r2SCAN meta-GGA run on rearranged form of α-cristobalite SiO2(101) with NH2, recoil ejection of O from the surface, kick along the outward normal to the O atom, which has 2 O-Si bonds to the surface and lies 2.29 Å below the highest atom, 1.63 nm² cell at 0 K finished: mean length of its O-Si bonds to the surface (before the kick) = 1.62 Å, Bader charge of the kicked O (before the kick) = -1.62 e, mean Bader charge of the Si bonded to it (before the kick) = 3.21 e